| Compound | Symmetry | System | Method | Remark | Result |
|---|---|---|---|---|---|
| Y2IrPt3Al4 | No. 115 | Ta on the Y site, substitution level 1/8 | vdW-DF-cx | - | density of states within about 0.4 eV of the Fermi level 0.552 states/eV per atom |
| Cu3In7 | Im-3m | neutral In-on-Cu antisite, 40-atom cell | DFT-HSE06 | - | density of states within about 0.4 eV of the Fermi level 0.336 states/eV per atom |
| Ag4Al3 | No. 146 | neutral interstitial H atom, 28-atom supercell | DFT (LDA) | - | density of states within about 0.4 eV of the Fermi level 0.301 states/eV per atom |
| Pt5SnSb | No. 123 | Bi on the Sb site, substitution level 1/4 | DFT (LDA) | - | density of states within about 0.4 eV of the Fermi level 0.403 states/eV per atom |
| PdRh2Se4 | No. 141 | neutral Pd-site vacancy, 28-atom supercell | SCAN | - | density of states within about 0.4 eV of the Fermi level 0.526 states/eV per atom |
| Hf6Zn5CoN2 | No. 46 | middle pair | DFT-HSE06 | doubtful: the average over energy may be far from the value at the Fermi level itself, and can even change the other way | density of states within about 0.4 eV of the Fermi level 0.429 states/eV per atom |
| BaLaSi2 | No. 11 | Lu on the Ba site, substitution level 1/8 | DFT-PBEsol | - | density of states within about 0.4 eV of the Fermi level 0.673 states/eV per atom |
| MgNi2Al | No. 225 | neutral Ni-on-Al antisite defect, 32-atom supercell | DFT-r2SCAN | - | density of states within about 0.4 eV of the Fermi level 0.587 states/eV per atom |
| MoWSe6 | No. 38 | - | BEEF-vdW | - | density of states within about 0.4 eV of the Fermi level 0.559 states/eV per atom; energy of mixing from MoSe3 and WSe3 in the Cmcm structure 1.686 meV/atom |
| TaMo15 | Pm-3m | W substituting for Mo (site 2 of 4), 1 in 30 | SOGGA | - | density of states within about 0.4 eV of the Fermi level 0.604 states/eV per atom |
| FeAl5 | I4/mcm | neutral Fe vacancy, 24-atom cell | DFT-PBEsol | - | density of states within about 0.4 eV of the Fermi level 0.511 states/eV per atom |
| Sr2ScIr4Ge3 | P-4m2 | Sb substituting for Ge (4-fold site), 1 in 12 | DFT-r2SCAN | - | density of states within about 0.4 eV of the Fermi level 0.345 states/eV per atom |
| Ti2Sn | P63/mmc | Nb substituting for Ti (14-fold site), 1 in 24 | vdW-DF2 | - | density of states within about 0.4 eV of the Fermi level 0.957 states/eV per atom |
| TiV3Ru2Si4 | Amm2 | - | DFT-r2SCAN | - | density of states within about 0.4 eV of the Fermi level 0.871 states/eV per atom |
| WSi4C5 | R3m | neutral W interstitial, 40-atom cell | GFN1-xTB (tight binding) | - | density of states within about 0.4 eV of the Fermi level 0.175 states/eV per atom |
| YNi2Zn3 | No. 191 | neutral Zn-on-Y antisite defect, 36-atom supercell | HSE12s | - | density of states within about 0.4 eV of the Fermi level 0.454 states/eV per atom |
| Hf5AlSn2 | C2/c | - | HISS | - | density of states within about 0.4 eV of the Fermi level 0.581 states/eV per atom |
| HfPtGe | No. 157 | neutral interstitial H atom, 27-atom supercell | MN15-L | - | density of states within about 0.4 eV of the Fermi level 0.312 states/eV per atom |
| SrLaRu2Ge2 | No. 99 | Zn on the Ge site (site 1 of 2), substitution level 1/8 | AM05 | - | density of states within about 0.4 eV of the Fermi level 0.637 states/eV per atom |
| Ca4PdAu3Al4Ge4 | R3m | - | DFT-PBEsol | - | density of states within about 0.4 eV of the Fermi level 0.282 states/eV per atom |
| CaRhGe3 | No. 107 | Mg on the Ca site, substitution level 1/5 | rMS-RPBEl | - | density of states within about 0.4 eV of the Fermi level 0.370 states/eV per atom |
| WAl3 | I4/mmm | - | DFT-PBEsol | - | density of states within about 0.4 eV of the Fermi level 0.657 states/eV per atom |
| Ta3SiGe4 | No. 215 | - | DFT-PBEsol | - | density of states within about 0.4 eV of the Fermi level 0.746 states/eV per atom |
| ZrTi4Pt3Si8 | No. 6 | Pd on the Pt site (site 2 of 3), substitution level 1/6 | DFT-HSE06 | - | density of states within about 0.4 eV of the Fermi level 0.355 states/eV per atom |